Formula & Space group & System & Theory & Stiffness matrix element C33 [GPa] & Stiffness matrix element C44 [GPa] & Poisson's ratio (Hill) & Longitudinal wave velocity of the polycrystalline aggregate [km/s] & Transverse elastic wave velocity in the polycrystal [km/s] & θ_D from the mean sound velocity [K] \\
\hline
LaNiRuGe2 & I-4m2 & - & GGA-PBEsol & 157.6 & 82.38 & 0.275 & 5.051 & 2.816 & 358.8 \\
ScCu3P2 & P-3m1 & in the unit cell of YCu3P2 & GGA-PBEsol & 111.5 & 26.53 & 0.400 & 4.680 & 1.909 & 264.2 \\